We ran r2SCAN, for the best-conducting or the mean polarisation on Li4AgH3 (R-3m) (wavelength: 633, thickness: 10) and found that its energy ħω_pl of the lowest plasma resonance (highest-conductivity or mean polarisation) is 2.75 eV and its photon energy for an interband contribution of 1 to the imaginary permittivity (light polarized along the best-conducting direction or polarization-averaged) is 0.50 eV. When LiGeS (R-3m) is calculated with HSE06 hybrid DFT, the calculated smallest valence-to-conduction band separation at the same k-point is 0.61 eV and the density is 3.06 g/cm^3. We ran r2SCAN+rVV10 on BeAlF5 (Cc) (remark: without LO-TO splitting) and found that its highest optical phonon frequency at Γ is 863 cm⁻¹. We ran phonons at Γ and the response to a field (r2SCAN+rVV10) on PdPtSBr2 (Cm) (temperature: 300, bands: hse06, carriers: electrons, doping: 19) and found that its εs (AMSET input) is 9.6 and its effective polar phonon energy is 11 meV.